DFT results

When a surface Ge atom (bonded to 3 Ge, and to C of the adsorbate; 0.4 Å below the adsorbate-free surface's top heavy atom) beside intact adsorbed dicobalt hexacarbonyl tert-butylacetylene on clean Ge(100)-p(2×2) with buckled dimers (areal coverage of 0.78 per square nanometer) is calculated with HSE06 ΔSCF on r²SCAN+rVV10 geometries (remark: its lab check passed, but had no case like this; partly dissociated, with a bond stretched by over 18%; a 3p hole stands in for the 3d one), the Ge 3d5/2 BE (vs. E_vac of the adsorbate-free surface, one-point calibration to experiment) is 33.70 eV and the ΔBE(Ge 3d5/2) vs. the substrate peak is -0.12 eV.
When the cleavage of N₂H₄* into NH₂NH* and H* on the (0001) face of ruthenium predosed with 3.1 Me-amd per square nanometre (1.59 nm² cell, Me-amd: N,N'-dimethylacetamidinate) is calculated with RPBE//rev-vdW-DF2, the reverse barrier referenced to the products adsorbed separately is 1.55 eV.
When Bi at the S position (Bi_S) in ordered GeSe₀.₂₅S₀.₇₅ in P1̄, #2 (ordered compound, not a random alloy, Wyckoff site 2i, 3 × Ge at d_avg = 2.43 Å) is calculated with r²SCAN+rVV10, the distance between Bi and its nearest neighbor Ge in the 0 charge state is 2.74 Å, the off-center displacement of Bi (charge state 0) is 0.18 Å, the distance between Bi and its nearest neighbor Ge in the -1 charge state is 2.74 Å and the off-center displacement of Bi (charge state -1) is 0.30 Å.
We ran RPBE on P at the coincidence interface of Cu(111) with N-terminated wurtzite AlN(000-1) (one solute atom per 0.72 nm², matched at 13:9 surface cells, rotated by 13.9°, AlN strained by -2.2% and -2.2%) (remark: the same calculation in r2SCAN missed its lab check; an idealized interface, with no sites tried inside the AlN; the cell's two interfaces act on each other across the thin layer; the fracture surfaces are metastable; the conductor would break within itself first) and found that its Rice-Wang change in work of separation per solute atom, solute on the Cu fracture surface (negative if embrittling) is -0.99 eV.
We ran DD-PBE0 on HSE06 geometries on the Ba-Ta pair (Ba_Hf–Ta_Hf) in monoclinic HfO₂ in P2₁/c, #14 (charge 0, spin 1/2, about C1 symmetry, nucleus: Hf with 7 O at 2.00 to 2.77 Å, 2.77 Å from the atom with the most spin) (remark: this charge is never the stable one) and found that its Voronoi spin population of the atom is -0.010 electrons.
We ran RPBE//r²SCAN+rVV10 on the reaction NiCl2(CO)2* + 2 H* (on O) → Ni vacancy holding 2 H + NiCl2(CO)2(g) at a top Ni atom (originally bonded to 5 O) on clean (100) surface of NiO (1.38 nm^2 surface supercell) (remark: not checked against measurements; a state may be metastable; another spin state is close in energy; electrons also move or pair) and found that its etch product desorption energy is 1.15 eV.
We ran DD-r²SCAN on the Fe-Ge pair (Fe_Ga–Ge_Ga) in α-GaN (ground-state structure at each charge state q) (remark: not checked against measurements) and found that its relaxation volume for q = +1, EF at the VBM is 0.3 Å³, its relaxation volume ΔV_rel of the +1 charge state, Fermi energy at the conduction band edge is 6.3 Å³, its strain derivative of the defect formation energy, dE_f/dε, for biaxial tension in the (001) plane, q = +1, EF at the VBM is -36 meV/%, its minimum ∂E_form/∂ε over orientations, uniaxial tension along [100] with lateral relaxation, charge state +1, Fermi level at Ev is -13 meV/% and its max. dE_f/dε over orientations (uniaxial stress ∥ [100], tensile ε > 0, q = +1, EF = E_VBM) is -10 meV/%.
When the gas-phase dissociative ionization e⁻ + V(NtBu)I3 → VI3 + NtBu⁺ (rearranged) + 2 e⁻ is calculated with r²SCAN-D4//ωB97X-D3(BJ) (remark: not checked against measurements; the double hybrid and the other functionals disagree), the thermochemical onset at 0 K is 10.20 eV.
We ran HSE06 on r²SCAN geometries on a Zn atom (bonded to 4 O; 3.66 Å from the defect) at an O vacancy with one H 4.2 Å away (charge -1; as H on metal; the missing O was bonded to 2 In and 2 Zn; the metals nearest to the vacant site are In at 1.6 Å, Zn at 2.0 Å, Zn at 2.5 Å, In at 3.1 Å and Zn at 3.3 Å) in amorphous In-Zn oxide (In:Zn = 1:2) (remark: such values missed their lab check; a learned potential made the glass; it may ionize in a larger cell; metals trap two of the electrons, and in HSE06 such forms are almost never as stable as charge +1; the sign means little, as η is near 1) and found that its electric quadrupole interaction constant C_Q(⁶⁷Zn) is -22.8 MHz.
We ran ωB97M-V//ωB97X-D3(BJ) on the gas-phase dissociation NbF5(thf) → NbF5 + THF (thf: tetrahydrofuran) (remark: not checked against measurements) and found that its ΔE_diss(0 K) is 1.19 eV.
When Cr at the Ti position (Cr_Ti) in anatase (TiO₂) (spin-polarized, total moment 2 μB at charge state 0 and 3 μB at charge state -1) is calculated with DD-r²SCAN (remark: the carrier changes its orbital on the way; the host also self-traps holes; from an extrapolated curve; such barriers missed their lab check, and real ones can be far lower), the classical barrier for hole capture at charge state -1 (configuration-coordinate diagram) is 0.16 eV.
We ran RPBE//rev-vdW-DF2 on the step in which adsorbed RuHCl(CO)₃ and adsorbed H react to give adsorbed RuCl(CO)₃ and adsorbed H₂ on Al/Ru-terminated RuAl(110) (remark: this method puts whole depositions too far uphill) and found that its ΔE_rxn (species adsorbed separately) is -0.07 eV.
We ran HSE06 on r²SCAN geometries on an O atom (bonded to 2 In and 2 Ga; 3.68 Å from the defect) at an O vacancy holding two H (charge +2; as one H on metal and a hydroxyl; the missing O was bonded to 1 In and 2 Ga; nearest metals Ga at 1.9 Å, In at 2.2 Å, Ga at 2.5 Å, Ga at 2.8 Å and Ga at 3.6 Å) in indium gallium oxide (amorphous, 1 In per 2 Ga) (remark: such values missed their lab check; a learned potential made the glass) and found that its ¹⁷O quadrupolar coupling constant C_Q is -1.99 MHz.
We ran LAK on r²SCAN geometries on a Zn atom (bonded to 4 O; 2.59 Å from the defect) at interstitial H (charge +1; as a hydroxyl; nearest metals Zn at 2.4 Å, In at 2.5 Å, Zn at 2.6 Å, Ga at 2.8 Å and Zn at 3.5 Å) in amorphous 1:3:2 indium-gallium-zinc oxide (remark: such values missed their lab check; a learned potential made the glass) and found that its electric quadrupole interaction constant C_Q(⁶⁷Zn) is -28.2 MHz.
When a C atom (in C12H29N3Ta; bonded to 2 H, N and C; 2.4 Å above the adsorbate-free surface's top heavy atom; one of 3 alike) of the adsorbed product of the step O-H* + Ta(NtBu)(NEt2)3 → O-Ta(NtBu)(NEt2)2* + HNEt2 on hydroxylated h-La₂O₃(0001) with 10.0 OH nm⁻² (areal coverage of 0.83 per square nanometer) is calculated with PBEsol ΔSCF on r²SCAN+rVV10 geometries (remark: its lab check passed, but had no case like this; one of several forms of this termination; the surface is metastable, as it has a lower form; the product may have lower forms; a little less sure, as it converged slowly), the C 1s BE (vs. E_vac of the adsorbate-free surface, one-point calibration to experiment) is 289.40 eV.
We ran LAK on r²SCAN geometries on an O atom (bonded to 2 In, 1 Ga and 1 Zn; 2.47 Å from the defect) at an O vacancy holding two H (charge +2; as one H on metal and a hydroxyl; the missing O was bonded to 1 In and 2 Ga; nearest metals Ga at 1.9 Å, In at 2.1 Å, Ga at 2.5 Å, In at 3.1 Å and Ga at 3.5 Å) in amorphous 2:3:1 indium-gallium-zinc oxide (remark: such values missed their lab check; a learned potential made the glass; the sign means little, as η is near 1) and found that its ¹⁷O quadrupolar coupling constant C_Q is -2.11 MHz.